Simulation summary

r2SCAN+rVV10 gives tetragonal CaB₂C₂ in I4/mcm a compression modulus of 145 GPa.